First-principles data

transition-state theory on optB88-vdW//r²SCAN+rVV10 predicts that the reaction N-H* + Ru(EtCp)2 → N-Ru(EtCp)* + EtCpH (Ru(EtCp)2 = bis(ethylcyclopentadienyl)ruthenium) at a full inhibitor layer of acetylacetone (enol) (bound by Hacac + NH2* → C5H7O2* + NH3; 3.4 per nm²), less one molecule per cell, on a-Si3N4 with 4.3 NH2/nm² and 4.3 NH/nm² (1.16 nm² cell, gas at 10 Pa) (remark: not checked against measurements; its edge-sharing tetrahedra may be unusually reactive; one patch of a glass that a learned potential made; the slab has a lower form; with estimated vibrations) has an Arrhenius activation energy at 250 °C, relative to the adsorbed state of 3.14 eV, a base-10 logarithm of the unimolecular rate constant from the adsorbed state in s⁻¹ at 250 °C of -17.3, a log10(k_rev/s⁻¹) at 250 °C of 7.1, an Arrhenius activation energy for product desorption into the gas phase at 250 °C of 0.66 eV, a log10 of the rate coefficient for desorption of the gaseous product in s⁻¹ at 250 °C of 12.1 and a log10 of the reaction probability at 250 °C of -26.1. transition-state theory on optB88-vdW//r²SCAN+rVV10 gives the reaction [C4H11O3P]* + Ru(tmm)(CO)3 → [C4H11O3P]Ru(tmm)(CO)2* + CO (Ru(tmm)(CO)3 = tricarbonyl(trimethylenemethane)ruthenium) at a full inhibitor layer of butylphosphonic acid (bound by BuPO3H2 + OH* → PC4H10O3* + H2O; 3.3 per nm²) on amorphous HfO2 surface with an OH density of 6.7 nm⁻² (1.19 nm² cell, gas at 10 Pa) (remark: not checked against measurements; one patch of a glass that a learned potential made; with estimated vibrations) an Arrhenius activation energy at 250 °C, relative to the adsorbed state of 2.24 eV, a base-10 logarithm of the unimolecular rate constant from the adsorbed state in s⁻¹ at 250 °C of -8.4, a log10(k_rev/s⁻¹) at 250 °C of 9.0, an Arrhenius activation energy for product desorption into the gas phase at 250 °C of 0.14 eV, a log10 of the rate coefficient for desorption of the gaseous product in s⁻¹ at 250 °C of 12.5 and a log10 of the reaction probability at 250 °C of -19.6. transition-state theory on r²SCAN+rVV10 predicts that the reaction MoCp2H2 → MoH(C5H5)2* + H* (MoCp2H2 = bis(cyclopentadienyl)dihydridomolybdenum) on clean copper (111) surface (0.88 nm² cell, gas at 10 Pa) (remark: this method missed its lab check on sticking probabilities) has an Arrhenius activation energy at 250 °C, relative to the adsorbed state of 0.51 eV, a log10 of the prefactor of the reaction from the adsorbed state in s⁻¹ at 250 °C of 13.3, a base-10 logarithm of the unimolecular rate constant from the adsorbed state in s⁻¹ at 250 °C of 8.4, a log10(k_rev/s⁻¹) at 250 °C of 11.3 and a log10 of the reaction probability at 250 °C of 0.0. transition-state theory on optB88-vdW//r²SCAN+rVV10 predicts that the reaction MoCl5 → MoCl4* + Cl* at a full inhibitor layer of 1-hexyne (bound by BuCCH → C6H9* + ½ H2; 5.9 per nm²) on clean molybdenum (110) surface (1.54 nm² cell, gas at 10 Pa) (remark: not checked against measurements; a structure isn't fully relaxed; from a constrained structure, not a true saddle; the adsorbed precursor is ionized, so this holds only at about one per cell; the top may be a constrained point on the way into the layer; with estimated vibrations) has an Arrhenius activation energy at 400 °C, relative to the adsorbed state of 3.84 eV and a base-10 logarithm of the unimolecular rate constant from the adsorbed state in s⁻¹ at 400 °C of -16.7. transition-state theory on HSE06-D3(BJ)//r²SCAN+rVV10 predicts that the reaction O-H* + MoO2Cl2 → O-MoO2Cl* + HCl at a full inhibitor layer of 1,3-diisopropylimidazol-2-ylidene (bound by IiPr + H* → C9H17N2*; 0.7 per nm²) on amorphous SiO2 surface with an OH density of 4.1 nm⁻² (1.45 nm² cell, gas at 10 Pa) (remark: not checked against measurements; from a constrained structure, not a true saddle; one patch of a glass that a learned potential made; the slab has a lower form; with estimated vibrations) has an Arrhenius activation energy at 400 °C, relative to the adsorbed state of 1.00 eV, a base-10 logarithm of the unimolecular rate constant from the adsorbed state in s⁻¹ at 400 °C of 5.8 and a log10 of the reaction probability at 400 °C of -0.5. transition-state theory on rev-vdW-DF2//r²SCAN+rVV10 predicts that the reaction HfCl4 → HfCl3* + Cl* at a full inhibitor layer of 3-hexyne (bound by hexyne → C6H9* + ½ H2; 3.4 per nm²) on clean tungsten (110) surface (1.48 nm² cell, gas at 10 Pa) (remark: not checked against measurements; the top may be a constrained point on the way into the layer; with estimated vibrations) has an Arrhenius activation energy at 250 °C, relative to the adsorbed state of 1.62 eV, a base-10 logarithm of the unimolecular rate constant from the adsorbed state in s⁻¹ at 250 °C of -4.3, a log10(k_rev/s⁻¹) at 250 °C of 9.4 and a log10(forward TOF / s⁻¹) at 250 °C, without the back reaction of -13.9. transition-state theory on rev-vdW-DF2//r²SCAN+rVV10 predicts that the reaction Ru(PhEt)(Et-chd) → Ru(PhEt)* + Et-chd (Ru(PhEt)(Et-chd) = (1-ethyl-1,4-cyclohexadiene)(ethylbenzene)ruthenium) on amorphous Al2O3 with 7.2 OH per nm² (1.11 nm² cell, gas at 10 Pa) (remark: this method missed its lab check on sticking probabilities; a lower path may exist; an upper limit; from a constrained structure, not a true saddle; one patch of a glass that a learned potential made; the slab has a lower form; with estimated vibrations) has an Arrhenius activation energy at 250 °C, relative to the adsorbed state of 2.49 eV, a base-10 logarithm of the unimolecular rate constant from the adsorbed state in s⁻¹ at 250 °C of -11.7 and a log10 of the reaction probability at 250 °C of -21.7. transition-state theory on HSE06-D3(BJ)//r²SCAN+rVV10 predicts that the reaction Si-H* + MoCl5 → Si-MoCl4* + HCl on H/Si(100)-(2×1) at one H per dimer atom (1.18 nm² cell, gas at 10 Pa) (remark: r2SCAN+rVV10 missed its lab check on sticking probabilities; with estimated vibrations) has an Arrhenius activation energy at 250 °C, relative to the adsorbed state of 0.62 eV, a base-10 logarithm of the unimolecular rate constant from the adsorbed state in s⁻¹ at 250 °C of 6.4, a log10(k_rev/s⁻¹) at 250 °C of 6.4 and a log10 of the reaction probability at 250 °C of -1.5. transition-state theory on rev-vdW-DF2//r²SCAN+rVV10 gives the reaction O-H* + Ru(EtCp)(dmpd) → O-Ru(EtCp)* + Hdmpd (Ru(EtCp)(dmpd) = (2,4-dimethylpentadienyl)(ethylcyclopentadienyl)ruthenium) on amorphous TiO2 surface with an OH density of 4.1 nm⁻² (1.46 nm² cell, gas at 10 Pa) (remark: this method missed its lab check on sticking probabilities; a lower path may exist; one patch of a glass that a learned potential made) an Arrhenius activation energy at 250 °C, relative to the adsorbed state of 0.81 eV, a base-10 logarithm of the unimolecular rate constant from the adsorbed state in s⁻¹ at 250 °C of 4.0, a log10(k_rev/s⁻¹) at 250 °C of 6.9 and a log10(forward TOF / s⁻¹) at 250 °C, without the back reaction of 1.2. transition-state theory on ωB97M-V//r²SCAN+rVV10 predicts that the reaction N-H* + PCl3 → N-PCl2* + HCl on amorphous Si2N2O surface model with NH2, OH and NH groups at respective areal densities of 1.7, 3.4 and 3.4 nm⁻² (1.18 nm² cell, gas at 10 Pa) (remark: r2SCAN+rVV10 missed its lab check on sticking probabilities; its edge-sharing tetrahedra may be unusually reactive; one patch of a glass that a learned potential made; the saddle covers only part of the step; the slab has a lower form) has an Arrhenius activation energy at 250 °C, relative to the adsorbed state of 1.11 eV, a base-10 logarithm of the unimolecular rate constant from the adsorbed state in s⁻¹ at 250 °C of 0.4 and a log10 of the reaction probability at 250 °C of -11.3. transition-state theory on rev-vdW-DF2//r²SCAN+rVV10 predicts that the reaction MoCl5 → MoCl4* + Cl* at a full inhibitor layer of 1-hexyne (bound by BuCCH → C6H9* + ½ H2; 5.6 per nm²), less one molecule per cell, on TiN (100), bare (1.78 nm² cell, gas at 10 Pa) (remark: not checked against measurements; from a constrained structure, not a true saddle; the adsorbed precursor is ionized, so this holds only at about one per cell; the inhibitors move aside, over an unknown barrier; the top may be a constrained point on the way into the layer; with estimated vibrations) has an Arrhenius activation energy at 400 °C, relative to the adsorbed state of 0.63 eV and a base-10 logarithm of the unimolecular rate constant from the adsorbed state in s⁻¹ at 400 °C of 7.4. transition-state theory on optB88-vdW//r²SCAN+rVV10 gives the reaction Ru(tmm)(CO)3 → C7H5O3Ru* + H* (by C-H scission; Ru(tmm)(CO)3 = tricarbonyl(trimethylenemethane)ruthenium) at a full inhibitor layer of 1,3-dimethylimidazol-2-ylidene (bound by IMe → C5H7N2* + ½ H2; 3.8 per nm²), less one molecule per cell, on clean ruthenium (0001) surface (1.57 nm² cell, gas at 10 Pa) (remark: not checked against measurements; from a constrained structure, not a true saddle; the top may be a constrained point on the way into the layer; with estimated vibrations) an Arrhenius activation energy at 250 °C, relative to the adsorbed state of 1.08 eV, a base-10 logarithm of the unimolecular rate constant from the adsorbed state in s⁻¹ at 250 °C of 2.1, a log10(k_rev/s⁻¹) at 250 °C of 3.6 and a log10 of the reaction probability at 250 °C of -7.2.